Computed values

BaAl₂Se₄ (Cccm), gap: G0W0, wavelength: 230, thickness: 500; r2SCAN with independent particles and G0W0's gap; polarization-dependent absorption edge shift: 0.14 eV; abs. coeff. (230 nm): 6.00 per μm; high-frequency dielectric constant ε_∞ in the independent-particle approximation: 4.45; Abbe number (ν_d): 25.3
Rb₂OTe (Cmc2₁); r2SCAN with independent particles and HSE06's gap, at long wavelengths; long-wavelength birefringence in the independent-particle approximation: 0.048; n(0) (IPA): 1.94
Nd₃Eu₃B₅O₁₅ (P6₃mc); a learned potential, at 300 K with vibrations, on a structure that the potential relaxed and DFT didn't; finite-temperature volume V at 300 K (MLIP, vibrations included): 12.64 Å³ per atom
Y₄CI₅ (C2/m); r2SCAN+rVV10; imaginary part of the interband dielectric function averaged over 800–2500 nm: 3.9; mean absorption cross section per unit volume of a small sphere in water at wavelengths from 700 to 1350 nm: 7.2 μm² per μm³; mean absorption cross section per unit volume of a small sphere in water at wavelengths from 400 to 700 nm: 11.4 μm² per μm³
ferroelectric lithium niobate (R3c); r2SCAN; hydrostatic piezoelectric strain constant: 6.7 pC/N; lowest eigenvalue of the piezoelectric strain tensor d_3jk (field along polar axis 3): -0.3 pC/N; max. piezoelectric shear coefficient d_shear: 85.0 pC/N; max. thickness-shear k²: 51.9 %
Li₃PtH₃ (P4/mmm); r2SCAN; net spin moment: 0.00 Bohr magnetons per atom
Ac₃AlS₆ (Cmc2₁); r2SCAN; net spin moment: 0.00 Bohr magnetons per atom
AgFeSe₂ (P4̄m2); r2SCAN+rVV10; net spin moment: 0.00 Bohr magnetons per atom